r²SCAN run on TaV4Fe5 (P4/mmm) finished: Im ε_inter at ħω = 0.5 eV = 90, Im ε_inter at ħω = 0.75 eV = 43, Im ε_inter at ħω = 1 eV = 28, Im ε_inter at ħω = 1.25 eV = 27, Im ε_inter at ħω = 1.5 eV = 25, Im ε_inter at ħω = 2 eV = 17